Computed values

Within DFT (r2SCAN), Zr3PN6 [Cmc21, #36] is found to have a real part ε1 of the complex permittivity for 633 nm light of 5.7 and an imaginary dielectric function ε2(633 nm) of 1.8.
BaSr2SnSe4 [Imma] was studied in r2SCAN+rVV10, where its ΔE_hull equals 69 meV per atom, its atomisation energy per atom equals 4.41 eV/atom, its crystallographic density Dx equals 4.98 g/cm^3 and its ΔHf (incl. SOC) equals -1.854 eV/atom.
K4BaBr6 [Cmcm] was studied in r2SCAN+rVV10, where its electron band mass equals 0.61 m0.
BiMgTeO6 [P-31c, #163] was studied in DFT (r2SCAN), where its calculated energy gap including spin-orbit interaction equals 0.00 eV.
Within r2SCAN+rVV10, K3Sc3NpS8 [R-3m] is found to have a closest Sc–S contact distance of 2.61 Å, a closest Np–S contact distance of 2.69 Å and a closest K–S contact distance of 3.16 Å.
Experiment gives LiSrAlF6 (P-31c) an optical gap of 10.4 eV (optical absorption edge). LiSrAlF6 [P21/c] was studied in hybrid DFT (HSE06), where its calculated smallest direct band-gap energy Eg,dir equals 9.74 eV and its calculated energy gap including spin-orbit interaction equals 9.75 eV.
Within DFT (r2SCAN), Sc3Pd2Cu [P4/mmm, #123] is found to have a bulk modulus K of 112 GPa.
SrTi2F11 [P-1, #2] was studied in DFT (r2SCAN), where its ΔE_hull equals 49 meV per atom, its atomisation energy per atom equals 4.98 eV/atom and its crystallographic density Dx equals 3.21 g/cm^3.